Crystal & Case & Theory & Remark & Activation barrier relative to the adsorbed state [eV] & ΔETS (relative to the separated reactants) [eV] & Reverse activation barrier, Ea,rev [eV] & Overall barrier (largest rise from any state to a later one) [eV] \\
\hline
a-SiO2 with an areal fluorine density of 4.1×10¹⁴ cm⁻² & etch step (*O)3SiF + H(g) → (*O)2SiHF + *O• (H• breaking the Si-O back bond, from the Si side), at a site where one Si atom starts bonded to F at 1.56, O at 1.61, O at 1.62, O at 1.63 Å, 1.45 nm² cell & RPBE//r2SCAN+rVV10 & r2SCAN+rVV10 missed its lab check on barriers; one patch of a glass that a learned potential made; one site of one small amorphous model; semilocal DFT tends to lower or remove radicals' barriers; the surface is metastable, as it has a lower form & 1.81 & 1.99 & 1.48 & 1.99 \\